Calculated properties

compound  space group  case  theory  Bader charge of Be (at the transition state) [e]  magnetic moment of Be (at the transition state) [μB]  relaxation volume (at the transition state) [Å³]  shortest Be-C distance (at the transition state) [Å]  shortest Be-Nb distance (at the transition state) [Å]
NbC  Fm-3m  Be migration by the vacancy mechanism, on C's site, paired with a vacancy of C  DFT (r2SCAN)  0.18  0  7.6  1.93  2.30